First-principles data

- ZrCp(NMe2)3 adsorbed on bare θ-TaN(0001), ending in Ta, coverage 1.12 per nm², reacted: split into ZrC11H22N3 (on Ta) and H (on Ta), 4 Zr-C and 2 C-H bonds opened and 1 Zr-H bond formed: rev-vdW-DF2 (remark: the same calculation in r2SCAN+rVV10 missed its lab check; the surface is metastable, as it has a lower form; other products may be lower) E$_{ads}$ for reactive adsorption from the gas phase (negative if exothermic) -6.30 eV